{"compound": "barium metatantalate", "space_group": "Pbam", "system": "carriers: electrons", "method": "DFT-HSE06", "minimum eigenvalue of the non-SOC HSE06 electron effective mass tensor [m_0]": 0.82, "HSE06 conduction-band effective mass in the heavy-mass direction neglecting spin–orbit interaction [m_0]": 3.34, "assured HSE06 electron DOS effective mass without spin-orbit coupling [m_0]": 2.10, "n-type Fermi surface complexity factor Nv*K* (HSE06 without SOC)": 1.6, "assured Fermi surface complexity factor for electrons from HSE06 without spin-orbit coupling": 1.6, "min[E_CB2(k) − E_CB1(k)] near the CBM (HSE06, SOC neglected) [eV]": 0.17}